{"compound": "gaseous ScCl3(thf)⁻", "system": "doublet, anion of: trichloro(tetrahydrofuran)scandium", "method": "ωB97X-D3(BJ)", "minimum center–ligand bond length r(Sc–Cl) [Å]": 2.420, "longest Sc–Cl distance from the central atom to a ligand [Å]": 2.476, "Sc–O distance [Å]": 2.318, "smallest Cl–Sc–Cl bond angle [degrees]": 110, "largest chlorine–scandium–chlorine bond angle [degrees]": 130, "smallest Cl–Sc–O bond angle [degrees]": 83}
{"compound": "amorphous InGaZnO_x (In/Ga/Zn molar ratio 1/4/1)", "system": "O atom (bonded to 3 Ga and 1 Zn; 2.83 Å from the defect) at an O vacancy holding one H (charge -1; as H on metal; the missing O was bonded to 1 In, 1 Ga and 1 Zn; nearest metals Zn at 2.2 Å, Ga at 2.2 Å, In at 2.5 Å, Ga at 2.8 Å and Zn at 3.1 Å)", "method": "HSE06 on r²SCAN geometries", "remark": "such values missed their lab check; a learned potential made the glass; it may ionize in a larger cell; metals trap two of the electrons, and in HSE06 such forms are almost never as stable as charge +1; the sign means little, as η is near 1", "¹⁷O NMR quadrupolar coupling parameter C_Q [MHz]": 3.22}
{"compound": "amorphous In-Ga-Zn oxide (In:Ga:Zn = 5:1:3)", "system": "O atom (bonded to 4 In; 3.09 Å from the defect) at an O vacancy holding two H (charge +2; as one H on metal and a hydroxyl; the missing O was bonded to 2 In and 2 Zn; nearest metals In at 1.9 Å, Zn at 2.1 Å, Zn at 2.2 Å, In at 2.6 Å and Zn at 3.7 Å)", "method": "HSE06 on r²SCAN geometries", "remark": "such values missed their lab check; a learned potential made the glass", "¹⁷O NMR quadrupolar coupling parameter C_Q [MHz]": 2.22}
{"compound": "the reaction MoH2(EtCp)2* → MoH(EtCp)2* + H* on Mo(110) precovered with 9.1 NH per nm²", "system": "1.75 nm² cell", "method": "optB88-vdW//rev-vdW-DF2", "remark": "the same calculation in rev-vdW-DF2 missed its lab check on clean surfaces' barriers; the layer has a lower arrangement that the search missed; the barrier may be far too high, as the path may not begin at the reactant's lowest pose", "transition-state energy referenced to the vapor-phase reactant [eV]": -1.86, "ΔE_TS relative to the clean surface (gas-phase reference for both) [eV]": 2.56}
{"compound": "H-terminated Si(001)-(2×1) except at the reaction site", "system": "reaction GeH3Cl(g) → GeH3* + Cl* (dissociative adsorption) at neighbouring atoms of two dimers in one row (bare Si and bare Si), 2.36 nm² cell", "method": "r²SCAN+rVV10", "zero-point vibrational contribution to the activation energy out of the adsorbed precursor state [eV]": -0.02, "zero-point correction to E_TS, with the separated reactants as the zero of energy [eV]": 0.00, "ΔE_ZPE of adsorption, prior to reaction [eV]": 0.02, "ΔE_ZPE of the product state, referenced to the separated reactants [eV]": 0.03}
{"compound": "protolytic ligand substitution of ZrCl₄(g) with CH₃CH(CH₃)OH(g) that produces Zr(CH₃CH(CH₃)O)Cl₃(g) and releases HCl(g)", "method": "transition-state theory with Eckart tunneling on CCSD(T)//ωB97X-D3(BJ)", "remark": "the same calculation in ωB97M-V missed its lab check on rates; its basis overbinds saddles with such heavy atoms, so the barrier is probably too low", "base-10 logarithm of the limiting high-pressure rate constant k_∞ in cm³ molecule⁻¹ s⁻¹ at 100 °C": -13.6, "base-10 logarithm of the limiting high-pressure rate constant k_∞ in cm³ molecule⁻¹ s⁻¹ at 200 °C": -13.8, "base-10 logarithm of the limiting high-pressure rate constant k_∞ in cm³ molecule⁻¹ s⁻¹ at 300 °C": -14.0, "base-10 logarithm of the limiting high-pressure rate constant k_∞ in cm³ molecule⁻¹ s⁻¹ at 400 °C": -14.0}
{"compound": "zinc-blende SiC", "system": "Li_{C}, charge +1, 2 unpaired electrons, Li relaxed off the site, like an interstitial beside a vacancy", "method": "DFT-r2SCAN", "remark": "rough, as a distortion around the defect is nearly unstable", "radial force constant for the 7th shortest Li–Si contact (counting Si atoms neighbouring Li or its unrelaxed site) [eV/Å²]": 0.1}
{"compound": "bilayer of H-MoSeTe (Se-Mo-Te from the bottom) on H-MoSeTe (Te-Mo-Se from the bottom) sliding from AbA BcB to AbA CaC stacking", "system": "sites lettered from the bottom, anions in capitals", "method": "rev-vdW-DF2", "remark": "not checked against measurements; sensitive to the choice of valence shells", "shear domain wall energy (Frenkel-Kontorova model) [eV/nm]": 0.946, "FK-model line energy of a tensile stacking boundary [eV/nm]": 1.506, "width of a tensile domain wall in the Frenkel–Kontorova model [nm]": 5.44}
{"compound": "SiH₂Cl adsorbate on a tetragonal MoSi₂(112) slab with Si termination and a pre-existing Cl adlayer of 8.1 atoms nm⁻²", "system": "1.24 nm² cell", "method": "r²SCAN+rVV10//rev-vdW-DF2", "remark": "the same calculation in rev-vdW-DF2 missed its lab check on clean surfaces; the surface itself rearranges; the layer rearranges into a higher form than its reference, and a lower one may exist; the layer has a lower arrangement that the search missed; may include a further rebuilding of the surface", "reaction energy to form it from the gases SiH₄, HCl and H₂ [eV]": -0.50}
{"compound": "amorphous InGaZnO_x (In/Ga/Zn molar ratio 2/3/1)", "system": "O atom (bonded to 2 In, 1 Ga and 1 Zn; 3.59 Å from the defect) (the higher in coupling of 2 such) at an O vacancy holding two H (charge +2; as one H on metal and a hydroxyl; the missing O was bonded to 1 In and 2 Ga; nearest metals Ga at 1.9 Å, In at 2.1 Å, Ga at 2.5 Å, In at 3.1 Å and Ga at 3.5 Å)", "method": "LAK on r²SCAN geometries", "remark": "such values missed their lab check; a learned potential made the glass; the sign means little, as η is near 1", "¹⁷O NMR quadrupolar coupling parameter C_Q [MHz]": -2.56}
{"compound": "CH2C(CH)N adsorbed on Al/Cu-terminated η2-CuAl(001) (axes b < c < a)", "method": "r²SCAN+rVV10//rev-vdW-DF2", "remark": "the same calculation in rev-vdW-DF2 missed its lab check; the surface itself rearranges", "reaction energy to form it from the gases CH₄, NH₃ and H₂ [eV]": 4.18}
{"compound": "excess In atom in non-crystalline Y₂O₃", "system": "charge +2, Fermi level at mid-gap, mean over cells' lowest sites", "method": "r²SCAN+rVV10 on r²SCAN geometries", "remark": "not checked against measurements; a learned potential made the glass; the glass settled further in some cells", "dissolution energy relative to bulk In [eV]": 0.86, "solution energy (atomic In reference) [eV]": -1.79}
{"compound": "polar orthorhombic (Pca2_1) Hf₀.₅Zr₀.₅O₂, Gd on 12.5% of cation sites, Si on 6.25% of cation sites, compensating O vacancies on 3.12% of O sites", "system": "stress-free, one quasi-random Hf13Zr13Gd4Si2O62 cell, single domain, axis 1 the long one and 3 along the polarization as counted from fluorite", "method": "DFT-PBEsol", "remark": "not checked against measurements; a more distorted form of the stress-free polar phase is lower", "elastic tensor component C44 [GPa]": 60, "elastic tensor component C55 [GPa]": 59, "elastic tensor component C66 [GPa]": 89}
{"compound": "rock-salt CaO with 1 Mg for Ca in 16 formula units", "system": "stress-free, space group Im-3m, pseudocubic axes a ≤ b ≤ c", "method": "r²SCAN+rVV10", "remark": "not checked against measurements", "a-axis length [Å]": 4.747, "unit-cell dimension b [Å]": 4.747, "c [Å]": 4.747, "formula-unit volume [Å^3]": 26.74}
{"compound": "α-Ga₂O₃ (R-3c) doped with Nb on 6.25% of the Ga sites (2.6×10²¹ cm⁻³)", "system": "periodic array of neutral dopants, at the undoped r2SCAN lattice, no spin-orbit coupling", "method": "HSE06 on r²SCAN geometries", "remark": "this method missed its lab check; other states lie between the host-like edges", "calculated change in E_g with doping (host-like valence edge to host-like conduction edge) [eV]": 0.301}
{"compound": "amorphous InGaZnO_x (In/Ga/Zn molar ratio 4/1/1)", "system": "In atom (bonded to 4 O at 2.00 to 2.10 Å), defect-free, quenched sample 7", "method": "LAK on r²SCAN geometries", "remark": "such values missed their lab check, which had only other elements; a learned potential made the glass", "¹¹⁵In nuclear quadrupole coupling constant (C_Q) [MHz]": 200}
{"compound": "amorphous SiO₂ slab with an areal density of 4.1 OH per nm²", "system": "etch step (*O)2SiF2 + HF(g) + NH3(g) → (*O)SiF3 + *OH + NH3(g) (HF breaking the Si-O back bond, with NH3 as the proton's relay), at a site where one Si atom starts bonded to F at 1.58, F at 1.58, O at 1.59, O at 1.61 Å, 1.45 nm² cell", "method": "ωB97M-V//r²SCAN+rVV10 with a CCSD(T) cluster correction", "remark": "r2SCAN+rVV10 missed its lab check on barriers; a barrierless path may exist; a higher saddle may lie on the way; one patch of a glass that a learned potential made; one site of one small amorphous model; the reference surface relaxed to a lower form; the saddle covers only a later part of the step; the surface is metastable, as it has a lower form", "reaction barrier with respect to the path's starting point [eV]": 0.80, "energy of the TS referenced to the separated reactants [eV]": -0.90}
{"compound": "protolytic ligand substitution of IrCl(CO)₃(g) with CH₃CH(CH₃)OH(g) that produces Ir(CH₃CH(CH₃)O)(CO)₃(g) and releases HCl(g)", "method": "PW6B95-D3(BJ)//ωB97X-D3(BJ)", "remark": "the same calculation in ωB97M-V missed its lab check on transition metals' reaction enthalpies", "enthalpy change of the reaction at 298 K [kJ/mol]": 87.6}
{"compound": "Hf–O bond cleavage by H₃PO₄ in the hafnium silicate cluster model HfF₃-OSi(OH)₃ in aqueous solution", "system": "3 further explicit waters, etchant at 1 mol/L, a path on which the metal first binds the new group", "method": "PBE0-D3(BJ)/SMD//B3LYP-D4", "remark": "this method missed its lab check; the change with temperature is unreliable; the metal has fewer neighbors than in many solids, so may react far more easily than its film; the metal may hold too few waters; ωB97M-V's barriers on metals are below measured ones; forms with a further bridge, which can be much lower, were left out", "log10 k (Eyring, per bond, k in s⁻¹, 80 °C, 1 M etchant)": 5.9, "log10 k (Eyring, per bond, k in s⁻¹, 160 °C, 1 M etchant)": 7.1}
{"compound": "bare Ru(0001)", "system": "band of the C-H stretch of CH3 bonded to Ru and Si (the lower in wavenumber of 2 such; 2 modes per cell) at the reacting site after the step SiHMe3 → SiMe3* + H*, 1.0 nm² cell", "method": "r²SCAN+rVV10", "remark": "such values missed their lab check in r2SCAN+rVV10; the product may have lower forms", "harmonic freq. (intensity-weighted avg.) [cm⁻¹]": 2608, "anharmonic vibrational frequency in the Morse approximation [cm⁻¹]": 2416, "harmonic frequency ω of the deuterated analog (D for H) [cm⁻¹]": 1905}
{"compound": "amorphous InGaZnO_x (In/Ga/Zn molar ratio 3/2/1)", "system": "O atom (bonded to 2 In and 1 Ga at 1.89 to 2.15 Å), defect-free, quenched sample 6", "method": "LAK on r²SCAN geometries", "remark": "such values missed their lab check; a learned potential made the glass", "¹⁷O NMR quadrupolar coupling parameter C_Q [MHz]": 5.06}
{"compound": "an adlayer of MeCp on Al-terminated D023-ZrAl3(110)", "system": "2.45 nm² cell", "method": "RPBE//rev-vdW-DF2", "remark": "not checked against measurements", "average formation energy per adsorbate at a coverage of 2.9 nm⁻², relative to gas-phase CH₄ and H₂ [eV]": 7.27, "average formation energy per adsorbate at a coverage of 4.1 nm⁻², relative to gas-phase CH₄ and H₂ [eV]": 7.53, "average formation energy per adsorbate at a coverage of 4.5 nm⁻², relative to gas-phase CH₄ and H₂ [eV]": 7.89}
{"compound": "H elimination from adsorbed SiH₄ to adsorbed SiH₃ on Si-terminated CoSi₂(111) carrying 3.4 EtCp/nm²", "system": "1.49 nm² cell", "method": "rev-vdW-DF2", "remark": "the layer has a lower arrangement that the search missed; the barrier may be too high, as the path starts above the reactants' lowest state; DFT didn't follow the whole path", "r(Si···H) of the scissile bond in the transition structure [Å]": 1.54, "magnitude of the imaginary frequency at the transition state in the rigid-slab approximation [cm⁻¹]": 27, "transition-state net Bader charge of the adsorbate [e]": -0.01, "ΔE_ZPE‡ for the forward reaction [eV]": -0.01}
{"compound": "second transition state (TS2) of Si–Si bond oxidation by H₂O₂ in water, Si(SiH₃)F₂–SiH₃ cluster model of Si", "system": "6 further explicit waters, etchant at 1 mol/L, multistep oxidation; at this point: Si-O forms, Si-Si breaks, O-O breaks and 2 H transfers", "method": "B3LYP-D4/C-PCM", "Si–Si distance to the leaving group [Å]": 2.480, "imaginary-mode frequency ν_i (magnitude) [cm⁻¹]": 435}
{"compound": "RuO(OH)(ads) on RuAl(110) with Al/Ru termination", "method": "optB88-vdW//rev-vdW-DF2", "remark": "the same calculation in rev-vdW-DF2 missed its lab check", "E_form (ref. Ru(s), H₂O(g), H₂(g)) [eV]": -0.03}
{"compound": "two MoSSe layers in AbA AbA stacking, the top one Se-Mo-S and the bottom one S-Mo-Se from below", "system": "at +2% biaxial strain, sites lettered from the bottom, anions in capitals", "method": "DFT (LDA)", "remark": "not checked against measurements", "energy relative to AbA BcB stacking [meV per unit cell]": 72.26, "interlayer distance between facing atomic planes [Å]": 3.813}
{"compound": "HfI₄ + PH₃ → Hf(PH₂)I₃ + HI (gas-phase protonolysis)", "method": "transition-state theory with Eckart tunneling on PW6B95-D3(BJ)//ωB97X-D3(BJ)", "remark": "the same calculation in ωB97M-V missed its lab check on rates", "base-10 logarithm of the limiting high-pressure rate constant k_∞ in cm³ molecule⁻¹ s⁻¹ at 100 °C": -31.4, "base-10 logarithm of the limiting high-pressure rate constant k_∞ in cm³ molecule⁻¹ s⁻¹ at 200 °C": -27.4, "base-10 logarithm of the limiting high-pressure rate constant k_∞ in cm³ molecule⁻¹ s⁻¹ at 300 °C": -24.7, "base-10 logarithm of the limiting high-pressure rate constant k_∞ in cm³ molecule⁻¹ s⁻¹ at 400 °C": -22.8}
{"compound": "regular Si-O bond near the HfO₂/Si(001) interface", "system": "0.4 Å into the Si from interface 1, the upper (001) face of Si against HfO2, total charge 0, reaction: Si-O + H2O → Si-OH + H-O", "method": "r²SCAN+rVV10", "remark": "one path at one site in one model; the bonds that change differ from those named; not checked against measurements", "formation energy of the initial state from the neutral site and gas-phase H₂O [eV]": -0.23, "apparent activation energy relative to the separated neutral site and gas-phase H₂O [eV]": 1.26, "E_FS relative to neutral site + H₂O(g) [eV]": 0.49}
{"compound": "wurtzite AlN", "space_group": "P6₃mc", "system": "O_{N}–Zr_{Al} pair, charge +1, spin 1/2, about Cs symmetry, nucleus: N with 3 Al at 1.87 to 1.88 Å and 1 Zr at 2.21 Å, 2.21 Å from the atom with the most spin", "method": "r²SCAN on HSE06 geometries", "remark": "in a test radical the isotropic part was over 25% off the all-electron value", "isotropic hyperfine parameter A_iso of ¹⁴N [MHz]": -0.17, "¹⁴N anisotropic hyperfine constant b (A∥ = a + 2b) [MHz]": 1.87}
{"compound": "amorphous InGaZnO_x (In/Ga/Zn molar ratio 10/1/1)", "system": "O atom (bonded to 3 In and 1 Ga; 3.05 Å from the defect) at an O vacancy holding one H (charge +1; as H on metal; the missing O was bonded to 2 Ga and 1 Zn; nearest metals Ga at 1.8 Å, Zn at 1.9 Å, Ga at 2.8 Å, Ga at 3.2 Å and In at 3.5 Å)", "method": "HSE06 on r²SCAN geometries", "remark": "such values missed their lab check; a learned potential made the glass", "¹⁷O NMR quadrupolar coupling parameter C_Q [MHz]": 3.68}
{"compound": "reaction ZrCpCl3* → ZrCl3* + (Cp)* on Si-terminated ZrSi2(021) (axes c < a < b)", "method": "harmonic transition-state theory on r²SCAN+rVV10//rev-vdW-DF2", "remark": "the same calculation in rev-vdW-DF2 missed its lab check on barriers", "log10 of the forward rate constant in s⁻¹ at 200 °C": -3.6, "log10 of the forward rate constant in s⁻¹ at 300 °C": -0.6, "log10 of the forward rate constant in s⁻¹ at 400 °C": 1.5, "log10 of the backward rate constant in site⁻¹ s⁻¹ at 300 °C and unit coverages": -1.2, "log10 of the reactive sticking coefficient at 300 °C": -5.9}
{"compound": "clean m-ZrO₂(1̄11)", "system": "C atom (bonded to 3 H and Si; one of 3 alike) of intact adsorbed SiMe3(OMe), coverage 0.75 per nm²", "method": "HSE06 ΔSCF on r²SCAN+rVV10 geometries", "remark": "not checked against measurements; at best metastable, as a reacted form is lower", "C 1s CLS relative to the C bound to 3 H and Si in gas-phase SiMe3(OMe) [eV]": 0.28}